## Co3 Si1 Ta2 (space group P6_3/mmc)
r2SCAN+rVV10 results
calculated band gap: 0.00 eV

## InTiS2 (space group R-3m)
GGA-PBEsol results
resistivity at 300 K of a square wire 8 nm wide: 47.6 μΩ cm